Computed values

Compound, Symmetry, System, Functional, Remark, Energy of substitution [eV]
InGa2AlP4, I-4, "Si substituting for P, 1 in 16", DFT-LDA, doubtful: it includes the strain energy of another functional's geometry, 1.88
hexagonal LaNbSi₃, #194, "strontium incorporated on the lanthanum sublattice, 1 in 6", GGA-PBEsol, -, 1.23